Calculated properties

## an extra Mg atom in amorphous CaMgSi2O6, charge +2, Fermi level at mid-gap, mean over cells' lowest sites
PBEsol on r2SCAN geometries results
remark: not checked against measurements; a learned potential made the glass
E$_{sol}$ (ref. bulk Mg): -2.43 eV
solution energy relative to an isolated Mg atom: -4.14 eV

## K_i in amorphous Mo$_{2}$C, largest interstitial voids as initial sites, relaxed, arithmetic mean over sites
DFT (r2SCAN) results
remark: not checked against measurements; a learned potential made the glass
E$_{sol}$ (ref. bulk K): 4.28 eV